DFT results

With rVV10, we obtain for monoclinic SnSTe [No. 10] an average volume per atom of 28.6 Å3/atom.
With HISS, we obtain for Fe7Ni2 [P-3m1] (+1.2% biaxial strain in the (0001) plane) (remark: doubtful: the cells may be in different spin or electronic states, so their differences needn't come from the stated change) a near-Fermi-level density of states (DOS, window half-width ≈ 0.2 eV) of 0.255 states/eV per atom, a spin polarization around the Fermi energy of -20.74 % and a highest spin magnetic moment among all atomic sites of 3.231 Bohr magnetons.
Calculations on C4H4N8O2 [P21/c] (+2.4% uniaxial strain along [001], other dimensions held) with rVV10 (remark: doubtful) yield a CBM effective mass of 5.09 m0.
With r2SCAN, we obtain for HfSi4C5 [R3m] a heat of formation of -0.24 eV atom⁻¹.
With LDA, we obtain for monoclinic Cd$_{2}$SnS$_{3}$ [No. 12] (C2/m ordering) a calculated bandgap of 0.00 eV.
With rev-vdW-DF2, we obtain for trigonal PtZrSnSe$_{6}$ [No. 149] an orientationally averaged effective hole mass (harmonic average) of 0.364 m0.
With rVV10, we obtain for tetragonal TaF$_{4}$ [No. 139] a bulk elastic modulus of 54 GPa.
Calculations on Ga7N2P5 [I-4m2] (+2.25% uniaxial strain along [001], other dimensions held) with PBEsol yield a strain energy of 3.897 meV per atom and an applied uniaxial stress (σ > 0 for tension) of 3.257 GPa.
With PBEsol+D3(BJ), we obtain for orthorhombic LaCu$_{2}$BiO$_{2}$Se$_{2}$ [No. 35] an onset of the high-absorption region (α ≥ 10/μm) of 1.652 eV, a spectral reflectance at 589 nm of 36.75 %, an index of refraction at 589 nm of 3.731, an imaginary refractive index (589 nm) of 1.102, an index of refraction at 193 nm of 1.796 and an imaginary refractive index (193 nm) of 2.272.
With HSE06+D3, we obtain for monoclinic C$_{4}$Br$_{2}$F$_{6}$Te [No. 15] a calculated smallest valence-to-conduction band gap at the same k-point of 3.737 eV.
With r2SCAN+D3(BJ), we obtain for rhombohedral Ag$_{2}$TeI$_{6}$ [No. 148] a CBM effective mass of 1.54 m0.
With HSE06, we obtain for IrCr2SbO8 [Cmmm] (-1.5% uniaxial strain along [001]) (remark: doubtful) a net magnetization of 0.33 μB per atom.
Calculations on tetragonal WNi$_{2}$ [No. 139] with PBEsol yield an average volume per atom of 12.1 Å3/atom.
With r2SCAN, we obtain for D019 Ti$_{3}$In (biaxially strained by -1% in the (0001) plane) a lattice parameter along the a axis of 5.844 Å, a lattice parameter c of 4.802 Å, a crystallographic density D$_{x}$ of 6.044 g/cm³, an average nearest-neighbour interatomic distance of 2.913 Å, a d$_{min}$(Ti–first shell) of 2.910 Å and a longest Ti bond length in the first coordination shell of 2.938 Å. Experimentally, unstrained Ti3In (Ni3Sn type, P63/mmc) has a = 5.85 Å.
Calculations on tetragonal La$_{5}$As$_{4}$Bi [No. 139] with LAK (remark: doubtful: it includes the strain energy of another functional's geometry) yield a heat of formation of -1.60 eV atom⁻¹.
Calculations on Ni5Ag3 [Pmm2] with r2SCAN yield a heat of formation of 0.29 eV atom⁻¹.